Ru(0001) with adsorbed BH2F
functional: optB88-vdW//rev-vdW-DF2
remark: the same calculation in rev-vdW-DF2 missed its lab check on binding energies; a bond is so stretched that an adsorbate may be little more than its pieces
Gibbs adsorption energy within the harmonic approximation at 200 °C and 10 Pa: -0.91 eV
Gibbs adsorption energy within the harmonic approximation at 300 °C and 10 Pa: -0.67 eV
Gibbs adsorption energy within the harmonic approximation at 400 °C and 10 Pa: -0.44 eV

HfSi2 (Cmcm), off-center N on Si's site, the 4c Si site whose nearest neighbor is Si at 2.39 Å
functional: r2SCAN + defect scattering theory
remark: not checked against measurements
orientationally averaged specific residual resistivity (dilute limit): 39.6 μΩ cm per at.%
Δρ0,a/c in the dilute limit: 28.7 μΩ cm per at.%
Δρ0,b/c in the dilute limit: 64.0 μΩ cm per at.%
dilute-limit defect resistivity per at.% for current along c: 26.0 μΩ cm per at.%

gas-phase dissociative ionization e⁻ + HfF4(py) → HfF4⁺ + pyridine + 2 e⁻, py: pyridine
functional: r2SCAN-D4//ωB97X-D3(BJ)
remark: not checked against measurements
thermochemical threshold at 0 K: 14.83 eV

fluorinated alpha-Al2O3(0001), 15.3 F/nm², ligand transfer F* + BBr3 → Br* + BFBr2, which hands Br to a top Al atom (originally bonded to 3 O and 3 F), A = 1.37 nm² per surface cell
functional: HSE06-D3(BJ)//r2SCAN+rVV10
remark: not checked against measurements
initial-state adsorption energy E_ads (negative values indicate binding): -0.48 eV
E_rxn for the most stable form of the surface found, isolated reactants to isolated products: 0.56 eV

dimerized Si(100) (2×1) with a single F chemisorbed on every dimer atom, recoil ejection of F from the surface, one trajectory with 6.914 eV imparted along the outward normal to the topmost atom, F, held to the surface by 1 F-Si bond, 1.18 nm² surface cell at 0 K
functional: r2SCAN molecular dynamics
mag. moment on the F (atomic spheres, 6.73 fs): 0.00 μB
mag. moment on the F (atomic spheres, 14.89 fs): 0.00 μB
mag. moment on the F (atomic spheres, 25.39 fs): 0.36 μB
mag. moment on the F (atomic spheres, 36.52 fs): 0.52 μB
mag. moment on the F (atomic spheres, 52.98 fs): 0.58 μB
mag. moment on the F (atomic spheres, 72.05 fs): 0.61 μB

InGaZnO4 in the amorphous phase, O atom (bonded to 1 In, 2 Ga and 1 Zn; 3.01 Å from the defect) at an O vacancy holding two H (charge 0; as two H on metals; the missing O was bonded to 1 In and 2 Ga; nearest metals Ga at 2.0 Å, Ga at 2.0 Å, In at 2.4 Å, Zn at 2.9 Å and Zn at 3.0 Å)
functional: DFT-r2SCAN
remark: such values missed their lab check; a learned potential made the glass
¹⁷O QCC (C_Q): 3.79 MHz
electric-field-gradient (EFG) asymmetry η: 0.77

hydroxylated (0001) slab of hexagonal La2O3 (OH coverage: 10.0 nm⁻²), O atom (in CH3O3S; bonded to S, and to La of the surface; accepting an H bond from O) of the adsorbed product of the step OH* + MeSO3H → O3SMe* + H2O, coverage 0.83 × 10¹⁴ cm⁻²
functional: r2SCAN on r2SCAN+rVV10 geometries
remark: one of several forms of this termination; the surface is metastable, as it has a lower form; the product may have lower forms; a little less sure, as it converged slowly
final-state Bader charge of O, including the core-hole charge: -0.77 e
ΔN_Bader of the adsorbate (core-hole state minus ground state, overestimates charge transfer): 0.12

W(110), with half a layer of O in threefold hollows (2×1), band of the antisymmetric W-O stretch of O bonded to three W (the lower in wavenumber of 2 such; 8 modes per cell), 1.1 nm² cell
functional: DFT-PBEsol
avg. bond length (stretching bonds): 2.051 Å

CH3CH2CH3 bound to the Si-terminated (210) face of HfSi (unit cell with b < c < a)
functional: optB88-vdW//rev-vdW-DF2
remark: the same calculation in rev-vdW-DF2 missed its lab check on binding energies
Gibbs adsorption energy within the harmonic approximation at 200 °C and 10 Pa: 0.58 eV
Gibbs adsorption energy within the harmonic approximation at 300 °C and 10 Pa: 0.80 eV
Gibbs adsorption energy within the harmonic approximation at 400 °C and 10 Pa: 1.02 eV

GaSb (F-43m), P on Sb's site at the coherent twin boundary on (111), a rotation twin, charge 0
functional: PBEsol on r2SCAN geometries
remark: not checked against measurements
E_seg at the site nearest the fault plane, negative for binding: 0.018 eV
ΔE_seg (most favorable site near the fault, negative = segregation favored): 0.000 eV

ligand substitution [Zn(H2O)6]²⁺ + C2H6O2 ⇄ [Zn(C2H6O2)(H2O)4]²⁺ + 2 H2O in aqueous medium, ligand, in any protonation state: ethylene glycol
functional: PBE0-D3(BJ)/SMD//B3LYP-D4 with no outer waters
remark: the same calculation in ωB97M-V/SMD missed its lab check; the method's mean absolute error on like measurements is 8.8 log units
log10 of the complex formation constant at 25 °C: 0.4

amorphous In-Zn oxide (In:Zn = 5:1), H on metal at an O vacancy holding one H (charge +1)
functional: DFT-r2SCAN
remark: such values missed their lab check, which had only other elements; a learned potential made the glass
absolute ²H quadrupole coupling constant C_Q, averaged over 6 sites: 0.050 MHz
²H C_Q magnitude (min. of 6 sites): 0.040 MHz
largest ²H NMR quadrupolar coupling magnitude C_Q in a set of 6 sites: 0.078 MHz
SD (1σ) of abs(C_Q) for ²H over 6 sites: 0.014 MHz

N on S's site in free-standing monolayer MoS2 (2H) under 4% biaxial tension
functional: dielectric-dependent range-separated hybrid r2SCAN
remark: such values missed their lab check
E(+1/0) - E_VBM: 0.17 eV
donor ionization energy (+1/0): 1.59 eV
defect level ε(+1/0) with respect to the vacuum level: -6.19 eV
acceptor ionization energy (0/−1): 1.09 eV
E_CBM - E(0/−1): 0.67 eV
defect level ε(0/-1) with respect to the vacuum level: -5.27 eV

amorphous indium gallium zinc oxide with an atomic ratio of In:Ga:Zn = 4:2:3, O atom (bonded to 1 In and 3 Zn; 3.36 Å from the defect) at interstitial H (charge +1; as a hydroxyl; nearest metals Zn at 2.3 Å, Zn at 2.4 Å, Zn at 2.8 Å, In at 2.9 Å and Zn at 2.9 Å)
functional: HSE06 on r2SCAN geometries
remark: such values missed their lab check; a learned potential made the glass
¹⁷O QCC (C_Q): -3.12 MHz

C (Fd-3m), nitrogen at a substitutional site
functional: DD-RSH-CAM
remark: this method missed its lab check
E(+1/0) - E_VBM: 3.61 eV
donor ionization energy (+1/0): 1.95 eV
acceptor ionization energy (0/−1): 4.73 eV
E_CBM - E(0/−1): 0.83 eV
expt.: C (diamond, Fd-3m): defect level below the conduction band 1.7 eV (for N, deep donor), defect level below the conduction band 1.7 eV (for N, donor)

gas-phase reaction e + Fe(NO) → NO⁺ + Fe + 2e
functional: CCSD(T)//ωB97X-D3(BJ)
remark: not checked against measurements; a ground state's spin is unsure
thermochemical threshold at 0 K: 10.05 eV

vapor-phase conversion of W(CO)5 into WH(NH2)(CO)5 via NH3 oxidative addition
functional: ωB97M-V//ωB97X-D3(BJ)
remark: this method missed its lab check on transition metals' reaction enthalpies
ΔHr(T = 298 K): -10.1 kJ mol⁻¹
ΔGr at 1 bar and 100 °C: 39.9 kJ mol⁻¹
ΔGr at 1 bar and 200 °C: 53.1 kJ mol⁻¹
ΔGr at 1 bar and 300 °C: 65.9 kJ mol⁻¹
ΔGr at 1 bar and 400 °C: 78.5 kJ mol⁻¹

vapor-phase conversion of Rh(CH2CHCH2)(CO) into Rh(CH2CHCH2)(SiH3)2(CO) via Si2H6 oxidative addition
functional: transition-state theory with Eckart tunneling on r2SCAN-D4//ωB97X-D3(BJ)
remark: the same calculation in ωB97M-V missed its lab check on rates; in ωB97M-V at 300 °C it's limited by collisions, so only an upper bound; overstated, as the saddle lies below the reactants; may be far slower at low pressure
base-10 logarithm of the limiting high-pressure rate constant k∞ in cm³ molecule⁻¹ s⁻¹ at 100 °C: -9.5
base-10 logarithm of the limiting high-pressure rate constant k∞ in cm³ molecule⁻¹ s⁻¹ at 200 °C: -9.4
base-10 logarithm of the limiting high-pressure rate constant k∞ in cm³ molecule⁻¹ s⁻¹ at 300 °C: -9.4
base-10 logarithm of the limiting high-pressure rate constant k∞ in cm³ molecule⁻¹ s⁻¹ at 400 °C: -9.4

[Si(C6H5O3)(OH)4]- in aqueous media, trigonal bipyramidal, singlet, ligand bound by 1 phenolic O; ligand, in any protonation state: maltolate
functional: ωB97M-V/SMD//B3LYP-D4 with no outer waters
highest occupied MO energy: -8.443 eV
orbital energy of the possibly diffuse LUMO: 0.806 eV
ΔE_solv (continuum model): -287.5 kJ mol⁻¹
electric dipole moment with respect to the center of mass: 12.58 D

amorphous indium gallium zinc oxide with an atomic ratio of In:Ga:Zn = 2:1:1, O atom (of a hydroxyl; neighbours In at 2.13 Å (which has 5 O), In at 2.13 Å (6 O), In at 2.53 Å (3 O); H at 1.005 Å; 1.0 Å from the defect) at interstitial H (charge -1; as a hydroxyl; nearest metals In at 2.6 Å, In at 2.6 Å, Ga at 2.6 Å, In at 3.0 Å and In at 3.1 Å)
functional: LAK on r2SCAN geometries
remark: such values missed their lab check; a learned potential made the glass; it may ionize in a larger cell; metals trap two of the electrons, and in HSE06 such forms are almost never as stable as charge +1; includes a lasting rearrangement of the glass
¹⁷O QCC (C_Q): -4.23 MHz
electric-field-gradient (EFG) asymmetry η: 0.40

amorphous SiO2 with 4.1 OH per nm², band of the umbrella of CH3 bonded to Si (2 modes per cell) at the reacting site after the step O-H* + SiMe3(NMe2) → O-SiMe2(NMe2)* + CH4, 1.5 nm² cell
functional: r2SCAN+rVV10
remark: such values missed their lab check in r2SCAN+rVV10; one small patch, and a learned potential made the glass; noisy force constants; the product may have lower forms
harmonic freq. (intensity-weighted avg.): 1285 cm^-1
harmonic frequency ω of the deuterated analog (D for H): 1019 cm^-1

indium zinc oxide (amorphous, 1 In per 1 Zn), O atom (bonded to 4 Zn; 3.94 Å from the defect) at an O vacancy (charge 0; the missing O was bonded to 1 In and 3 Zn; nearest metals In at 1.5 Å, Zn at 1.7 Å, Zn at 2.4 Å, Zn at 2.4 Å and In at 3.4 Å)
functional: LAK on r2SCAN geometries
remark: such values missed their lab check; a learned potential made the glass
¹⁷O QCC (C_Q): 2.07 MHz

elementary step CH2CO* + * → CHCO* + H* on Rh(111)
functional: optB88-vdW//rev-vdW-DF2
remark: not checked against measurements
reaction energy E_rxn, non-interacting separate adsorbates: -0.12 eV

gas-phase dissociation InMe2(iPr)⁻ → InMe(iPr) + CH3⁻
functional: ωB97M-V//ωB97X-D3(BJ)
remark: not checked against measurements
energy change on dissociation at 0 K: 2.97 eV

amorphous indium gallium zinc oxide with an atomic ratio of In:Ga:Zn = 1:3:2, O atom (bonded to 1 In, 1 Ga and 1 Zn; 3.97 Å from the defect) at interstitial H (charge -1; as a hydroxyl; nearest metals Ga at 2.5 Å, Zn at 2.5 Å, Ga at 2.6 Å, In at 3.0 Å and Zn at 3.4 Å)
functional: DFT-r2SCAN
remark: not checked against measurements; a learned potential made the glass; metals trap two of the electrons, and in HSE06 such forms are almost never as stable as charge +1; without the cell's charged background, about 0.2 eV higher per unit of positive charge; with the core hole its sign may differ
initial-state O 1s core-level binding energy shift relative to the O average in the defect-free film: -0.15 eV
O 1s binding energy shift without final-state effects, relative to the same atom in the absence of the defect: -0.04 eV

gas-phase DEA channel TaF5(PH3) + e⁻ → TaF4(PH3)⁻ (as loosely bound fragments) + F
functional: B2GP-PLYP-D3(BJ)//ωB97X-D3(BJ)
remark: not checked against measurements
thermochemical threshold at 0 K: 4.64 eV

near-interface V_N in a SiO2/Si3N4 stack, layer: amorphous Si3N4, distance from interface 2: 6.2 Å, bonded atoms: 3 Si
functional: DFT-r2SCAN
remark: one site in one model; not converged with the cell's size; the same calculation in HSE06 missed its lab check
effective correlation energy U (negative for negative-U behavior), charge state -3: 1.08 eV

polar orthorhombic (space group No. 29, Pca2_1) HfO2 containing W on 6.25% of cation sites and compensating cation-site vacancies on 3.12% of cation sites, zero stress, single Hf29W2O64 SQS, single domain, axis 1 ∥ long axis, axis 3 ∥ P (fluorite reference)
functional: DFT (LDA)
remark: not checked against measurements
e33: -1.41 C/m2
e31: -1.46 C/m2
e32: -1.26 C/m2
e15: -0.17 C/m2
e24: 0.61 C/m2

indium zinc oxide (amorphous, 1 In per 2 Zn), In atom (neighbours O at 2.14, 2.17, 2.25, 2.27 and 2.64 Å; nearest metal Zn at 2.84 Å; 1.81 Å from the defect) with the most spin in its sphere at an O vacancy (charge +1; the missing O was bonded to 2 In and 1 Zn; nearest metals Zn at 1.7 Å, In at 1.8 Å, In at 2.3 Å, In at 3.3 Å and Zn at 3.6 Å)
functional: DFT-r2SCAN
remark: a learned potential made the glass; this form is never the stable one in HSE06
atomic s spin population ρs in the PAW sphere: 0.068 electrons
p component of the local spin magnetization in the PAW sphere: 0.063 electrons
d-orbital spin population in the atom's PAW sphere: 0.009 electrons

clean Si0.5Ge0.5(001)-2×1, reaction AsH3(g) → AsH2* + H* (dissociative adsorption) at the two atoms of one dimer (bare Si and bare Si), 2.46 nm² cell
functional: r2SCAN+rVV10
remark: one random arrangement of the alloy
TS distance between the As and Si atoms that become bonded: 2.41 Å
TS distance between the H and Si atoms that become bonded: 2.15 Å
TS bond length of the As–H bond that is cleaved: 1.63 Å
lower bound on ν_imag at the transition state: 834 cm^-1

amorphous indium gallium zinc oxide with an atomic ratio of In:Ga:Zn = 4:1:1, O atom (neighbours Zn at 1.97 Å (which has 4 O), In at 2.16 Å (5 O), In at 2.21 Å (4 O), In at 2.29 Å (6 O); 2.87 Å from the defect) at an O vacancy (charge +1; the missing O was bonded to 3 In and 2 Zn; nearest metals In at 2.4 Å, Zn at 2.4 Å, In at 2.5 Å, Zn at 2.5 Å and In at 2.6 Å)
functional: HSE06 on r2SCAN geometries
remark: a learned potential made the glass; it may ionize in a larger cell; this form is never the stable one in HSE06
atomic s spin population ρs in the PAW sphere: 0.009 electrons
p component of the local spin magnetization in the PAW sphere: 0.056 electrons

vacancy-compensated Ga-doped ZrO2 (monoclinic, P21/c) with 12.5% Ga on cation sites and 3.12% vacancies on O sites, Zr28Ga4O62 SQS supercell, one configuration, matched to the polar phase's (111) plane at +2% biaxial strain, own lowest-energy orientation
functional: DFT-r2SCAN
remark: not checked against measurements
mean static dielectric constant at fixed strain: 21.6
static relative permittivity perpendicular to the film plane, strain held fixed, long axis inclined about 55° and twofold axis about 55° to the normal, the normal within the obtuse monoclinic angle: 22.8
⟨ε∞⟩: 4.85
minimum principal value of the static relative permittivity tensor at fixed strain: 19.0
ε2^S (static, ε1^S ≤ ε2^S ≤ ε3^S, principal values): 22.8
largest principal static εr at constant strain: 22.9